α-Al2O3 (surface orientation (1-102), no adsorbates), ordered monolayer of the phosphonic acid C10H6F17O3P (R-PO(OH)2 → RPO3H* + H*, R = 1H,1H,2H,2H-perfluorodecyl, H* on a surface anion) | r2SCAN+rVV10 on rev-vdW-DF2 geometries (remark: this kind of calculation missed its lab check; at one density or more, protons moved, so the layer isn't quite the equation's product) | grafting density σ with minimum energy per molecule (σ = 2.05, 2.74 or 3.08) 3.08 molecules/nm²
monoclinic HfO2, Hf-site Hg, charge -3, spin 1/2, about C1 symmetry, nucleus: Hg with 6 O at 2.28 to 2.59 Å, part of the defect and with the most spin | PBEsol on HSE06 geometries (remark: this charge is never the stable one) | net spin within the atom's Voronoi cell 0.392 electrons
ordered AlSb0.125As0.875 (F-43m), As-site Br, ordered alloy, 24g, Al×4 at 2.47 Å on average | HSE06 | highest thermodynamically stable charge state 2 e | lowest stable defect charge state 0.00 e
Si-Si scission by HF2⁻(aq) (Si model cluster: Si(OH)3-Si(SiH3)3), extra explicit waters: 3, etchant: 1 M, mechanism: associative | PBE0-D3(BJ)/SMD//B3LYP-D4 (remark: this method missed its lab check) | relative Gibbs energy of the post-reaction complex (25 °C, separated reactants as zero) -75.1 kJ/mol
otherwise clean InN(10-10), reaction Ga(CH3)2* + H* → GaCH3* + CH4(g) (elimination from an adsorbed fragment; the group's CH3 leaves with the other site's H) at two bonded surface atoms (In-H and N-Ga(CH3)2), 1.61 nm² cell | r2SCAN+rVV10 (remark: a carrier lies partly on the slab's underside; the surface rearranged as it relaxed) | ΔE_ZPE of activation -0.07 eV | zero-point correction to ΔE_rxn, to the separated products 0.06 eV
hydroxyl-terminated β-Ga2O3(010), 5.8 terminal OH and 5.8 bridging OH per nm², reaction O-H* + Ga(tBu)3 → O-Ga(tBu)2* + isobutane (first ligand exchange), 1.37 nm² simulation cell | transition-state theory on HSE06-D3(BJ)//r2SCAN+rVV10 (remark: r2SCAN+rVV10 missed its lab check on barriers; a lower path may exist) | log₁₀ of the first-order rate constant for reaction from the adsorbed state, in s⁻¹, at 100 °C 0.4 | log₁₀ of the first-order rate constant for reaction from the adsorbed state, in s⁻¹, at 200 °C 3.1 | log₁₀ of the first-order rate constant for reaction from the adsorbed state, in s⁻¹, at 300 °C 4.8 | log₁₀ of the first-order rate constant for reaction from the adsorbed state, in s⁻¹, at 400 °C 6.1
bixbyite In2O3, In-site Tc, 6-coordinate In site, mean In–O bond length 2.19 Å, spin-only moments 1 μB (charge +3) and 2 μB (charge +2) | HISS (remark: the host also self-traps holes; such values missed their lab check) | vertical absorption energy for exciting a valence band electron to the defect at charge +3 2.14 eV
W2C (P-31m), O interstitial, most favorable position, O surrounded by 4 W and 3 C atoms, supplied by H2O decomposition with H2 evolution | RPBE on rescaled r2SCAN geometries (remark: not checked against measurements) | E_sol (no ZPE) 2.55 eV | E_sol incl. r2SCAN ZPE 2.36 eV
amorphous Ga-Zn oxide (Ga:Zn = 5:1), O atom (bonded to 3 Ga and 1 Zn at 1.85 to 2.40 Å), defect-free, quenched sample 3 | HSE06 on r2SCAN geometries (remark: such values missed their lab check; a learned potential made the glass) | ¹⁷O quadrupolar coupling constant C_Q 3.80 MHz
amorphous In-Ga-Zn oxide (In:Ga:Zn = 1:1:2), O atom (bonded to 1 In, 1 Ga and 2 Zn; 3.03 Å from the defect) at interstitial H (charge -1; as H on metal; nearest metals Ga at 1.7 Å, Zn at 1.8 Å, Zn at 2.3 Å, Ga at 2.4 Å and Ga at 3.5 Å) | HSE06 on r2SCAN geometries (remark: such values missed their lab check; a learned potential made the glass; usually not the lowest form at this charge) | ¹⁷O quadrupolar coupling constant C_Q 3.60 MHz
bare Al(111), reaction Et* + H* → C2H6 (ligand's removal by adsorbed hydrogen; following C2H6 → Et* + H*), 1.10 nm² cell | r2SCAN+rVV10 | ΔE_ZPE of activation -0.04 eV | zero-point correction to ΔE_rxn, to the separated products 0.13 eV
initially bare GaAs(110), after adsorbing 4.4 Br per nm², 1.35 nm² cell | HSE06//r2SCAN+rVV10 (remark: a rebuilt layer, which a real surface needn't reach; r2SCAN+rVV10 missed its lab check on level shifts) | vacuum-referenced VBM of the slab's upper half -6.20 eV | CBM of the slab's upper half vs. vacuum -4.45 eV
sublimation 1/2 Y2(OtBu)2(C5H5)4(s) → YC14H19O(g), hypothetical molecular crystal isostructural with its erbium counterpart, space group P21/c, 2 formula units per primitive cell | r2SCAN+rVV10//rev-vdW-DF2 (remark: the same calculation in rev-vdW-DF2 missed its lab check on differences between like compounds) | sublimation energy at 0 K without ZPE 192.6 kJ/mol | enthalpy change on sublimation at 298 K 183.6 kJ/mol
C96H54 model of a-C:H at 36 at% H, reaction C=C + NH3 → C(NH2)-CH of one molecule with one C=C bond, at one 1.36 Å bond picked for a low transition state, with the attacked C bonded to 3 C, and the double bond's other C to 3 C at angles of 117° and 124° to the bond | transition-state theory on r2SCAN+rVV10 (remark: not checked against measurements; the glass is a bond-switching model; may be several orders of magnitude too high; no tunnelling or back reaction) | log₁₀ of the elementary-step rate constant in s⁻¹ once the molecule has reached the bond, at 25 °C -5.0 | log10 per-bond rate (s⁻¹, equilibrated with 1 bar of gas, 25 °C) -23.9
unmodified tungsten (110), ordered monolayer of the carboxylic acid C12H24O2 (R-COOH → RCOO* + ½ H2, R = undecyl), molecular coverage 4.72 nm⁻², 1 per periodic cell | r2SCAN+rVV10 on rev-vdW-DF2 geometries (remark: not checked against measurements; a carboxylate has bent over, and binds through its carbon too) | ΔE_rxn per molecule (vs uncoated surface + gas, negative if favourable) -3.21 eV
BN (F-43m), B recoil, one 51.4 eV recoil event along [1 1 0.17] in a 184-atom cell at 0 K, 4-fold coordinated by N, launched 28° from the vector to a bonded neighbour, initial line of flight passing 0.3 Å from the B atom 2.5 Å ahead | r2SCAN molecular dynamics | excess potential energy over the defect-free crystal at t = 2.23 fs 9.70 eV | excess potential energy over the defect-free crystal at t = 3 fs 16.03 eV | excess potential energy over the defect-free crystal at t = 4.7 fs 15.71 eV | excess potential energy over the defect-free crystal at t = 6.7 fs 20.72 eV | excess potential energy over the defect-free crystal at t = 10.33 fs 24.36 eV | excess potential energy over the defect-free crystal at t = 15.02 fs 29.23 eV
breaking of the Si-N bond in a cluster model of SiCN, Si(OH)3-N(CH3)SiH3, by HF with H3O⁺ participation in the aqueous phase, 3 additional explicit water molecules, 1 M preassociated etchant, associative pathway | r2SCAN-D4/SMD//B3LYP-D4 (remark: this method missed its lab check; ωB97M-V's Si-N barriers are far below those from measured etch rates) | effective activation Gibbs energy at 25 °C (maximum rise above the lowest preceding minimum, reactants included) 21.2 kJ/mol | log10(k_Eyring/s⁻¹) per bond at 25 °C with 1 mol/L pre-associated etchant 9.1
oxygen vacancy with 2 adjacent Hf replaced by 2 Al near the interface between amorphous HfO2 and amorphous In2O3, distance from interface 1 into the amorphous HfO2: 2.0 Å | HISS (remark: one site in one model; a lower state of another sort isn't counted; a lower structure may be missing; the defect moves or rebonds away from this site; a hybrid's energy for a metal is a doubtful reference; not checked against measurements) | passivation reaction energy (negative if exothermic) exchanging atoms with fcc Al and hcp Hf (Fermi level at mid-gap of amorphous In2O3) 6.67 eV
single Mo adatom on clean IrO2(110), no reaction with the surface | r2SCAN+rVV10 (remark: this method missed its lab check; may include a change of the surface itself; rests on an intact structure that is metastable against reacting with the surface; the thin slab distorts) | adsorption energy relative to the isolated gas-phase atom (positive = exothermic) 5.07 eV
gas-phase ion-pair formation e⁻ + Zr(OMe)3(OSiMe3) → Zr(OMe)3⁺ + OSiMe3⁻ + e⁻ | PBE0-D3(BJ)//ωB97X-D3(BJ) (remark: not checked against measurements) | thermochemical onset at 0 K 8.65 eV
individual Fe atom on the (0001) surface of Zr | transition-state theory on PBEsol (remark: the same calculation in r2SCAN+rVV10 missed its lab check on barriers; the adatom is metastable, as it's lower once it enters or rearranges the surface; functionals disagree on its spin) | surface-diffusion hop rate per path, lowest-barrier direction, 25 °C 130000 s⁻¹ | surface-diffusion hop rate per path, lowest-barrier direction, 100 °C 4.1e+06 s⁻¹ | surface-diffusion hop rate per path, lowest-barrier direction, 250 °C 2e+08 s⁻¹ | surface-diffusion hop rate per path, lowest-barrier direction, 400 °C 1.8e+09 s⁻¹
missing O atom near the interface of amorphous La2O3 with amorphous HfO2, layer: amorphous HfO2, distance from interface 1: 1.3 Å, bonded atoms: 3 Hf + 1 La | HSE06 (remark: one site in one model) | net spin magnetic moment in charge state 0 0.00 μ_B | minimum Hf-La distance across the vacancy (q = 0) 3.40 angstrom
amorphous In-Ga-Zn-O (In:Ga:Zn = 5:1:6), Zn atom (bonded to 4 O; 3.21 Å from the defect) at interstitial H (charge -1; as H on metal; nearest metals Zn at 1.7 Å, Zn at 1.8 Å, Zn at 2.9 Å, Zn at 2.9 Å and In at 3.1 Å) | r2SCAN (remark: such values missed their lab check; a learned potential made the glass; usually not the lowest form at this charge) | nuclear quadrupole coupling constant C_Q of ⁶⁷Zn 23.6 MHz | EFG asymmetry parameter η 0.44
HfZrO4 (Pc), Mn on Hf's site, polar orthorhombic phase, Hf and Zr in alternate (001) planes, charge +1, spin 2, about C1 symmetry, nucleus: O with 1 Mn at 1.88 Å, 1 Hf at 2.14 Å and 2 Zr at 2.15 to 2.33 Å, 1.88 Å from the atom with the most spin | HSE06 (remark: a state with opposed spins is lower; the ground state is unsure) | oxygen-17 hyperfine interaction tensor eigenvalue closest to zero -0.76 MHz | oxygen-17 hyperfine interaction tensor eigenvalue with the middle absolute value -2.50 MHz | ¹⁷O principal hyperfine coupling constant (largest in magnitude) 7.65 MHz | core-polarization contribution to the ¹⁷O isotropic hyperfine coupling constant -1.60 MHz
gaseous SiH3(OH), name: silanol | G0W0@ωB97X-D3(BJ)//ωB97X-D3(BJ) (remark: not checked against measurements) | binding energy of occupied level 7, counted from the highest, with levels of like energy grouped 31.7 eV
gaseous Al(SiMe3)Cl2, name: dichloro(trimethylsilyl)aluminium | binary-encounter-Bethe (BEB) theory on Hartree-Fock orbitals with an ωB97M-V threshold (remark: this method missed its lab check) | peak electron-impact TICS 20.6 Å²
initial complex formed between TiBr4 and CH3CH2OH in the gas phase before protolytic cleavage to Ti(CH3CH2O)Br3 and HBr, calculated as a singlet | PW6B95-D3(BJ)//ωB97X-D3(BJ) (remark: not checked against measurements) | enthalpy relative to the separated reactants at 298 K -48.4 kJ/mol
bilayer of GaSe-type In2SSe (S-In-In-Se from the bottom) on GaSe-type In2SSe (Se-In-In-S from the bottom) in AbbA AccA stacking, site order: bottom to top, uppercase = anion | LDA (remark: not checked against measurements) | energy relative to AbbA BaaB stacking 81.82 meV per unit cell | distance from the top atomic plane of the lower layer to the bottom atomic plane of the upper layer 3.653 angstrom
gaseous SiPhF2, name: difluoro(phenyl)silicon | binary-encounter-Bethe (BEB) theory on G0W0 levels//ωB97X-D3(BJ) (remark: not checked against measurements) | electron-impact ionisation rate coefficient for Maxwellian electrons at kT = 2 eV 4.9e-16 m³/s | electron-impact ionisation rate coefficient for Maxwellian electrons at kT = 3 eV 3.7e-15 m³/s | electron-impact ionisation rate coefficient for Maxwellian electrons at kT = 5 eV 2.3e-14 m³/s | electron-impact ionisation rate coefficient for Maxwellian electrons at kT = 10 eV 1.2e-13 m³/s
the reaction O2* → 2 O* on Ir(111) precovered with 1.9 hfac per nm², 1.61 nm² cell, hfac: hexafluoroacetylacetonate | rev-vdW-DF2 | TS bond distance of the cleaving O–O bond 1.62 angstrom | magnitude of the TS imaginary frequency with the slab atoms held fixed 389 cm-1 | Bader charge on the adsorbate in the transition state (net) -0.85 e | ZPE correction to the forward barrier -0.03 eV
reaction of TiF3-NHTi(OH)3 (a model cluster for the oxidized titanium nitride surface) with H2O2 in water that breaks the Ti–N bond without O–O cleavage, extra explicit waters: 3, etchant: 1 M, path: new group binds to the metal first | ωB97M-V/SMD//B3LYP-D4 (remark: this method missed its lab check; the change with temperature is unreliable; the metal has fewer neighbors than in many solids, so may react far more easily than its film; the metal may hold too few waters; ωB97M-V's barriers on metals are below measured ones; forms with a further bridge, which can be much lower, were left out) | effective activation Gibbs energy at 80 °C (maximum rise above the lowest preceding minimum, reactants included) 32.0 kJ/mol | log10 of the reaction rate per bond in 1/s from the Eyring equation at 80 °C with 1 M etchant 8.1
TiC (Fm-3m), interstitial F (F_i) diffusion, ground state F on a C site with the C atom pushed out, 1 bar F2, dilute limit, no compound formation | r2SCAN+rVV10 + harmonic transition-state theory on rescaled r2SCAN geometries and vibrations (remark: not checked against measurements; one saddle of the network is mostly a move of host atoms, with an assumed prefactor; a lower path may have been missed; beyond the dilute limit, so only a formal value) | log₁₀[Φ/(atoms m⁻¹ s⁻¹)] at 100 °C -33.6 | log₁₀[Φ/(atoms m⁻¹ s⁻¹)] at 400 °C -10.4 | log₁₀[Φ/(atoms m⁻¹ s⁻¹)] at 800 °C 0.7